- cubic K2YRuO6 (Fm-3m, No. 225): r2SCAN bulk modulus 131 GPa
- rhombohedral Sr2CuO2Cl (R-3m, No. 166): PET-OMAD-S (machine-learned potential) bulk modulus 54 GPa
- tetragonal ordered Rb0.5K1.5In2PbSn (I4mm, No. 107): MACE-MPA-0 (machine-learned potential) bulk modulus 16 GPa
- tetragonal La2ZnO2 (I4/mmm, No. 139): PBEsol bulk modulus 57 GPa
- monoclinic VAsP (C2/m, No. 12): r2SCAN bulk modulus 140 GPa
- triclinic In2GaAuO6 (P-1, No. 2): MACE-MPA-0 (machine-learned potential) bulk modulus 142 GPa
- KLiZnTe2 (I-4m2): PET-OMAD-S (machine-learned potential) bulk modulus 23 GPa
- monoclinic Hf2Ti2CN (Pm, No. 6): PBEsol bulk modulus 198 GPa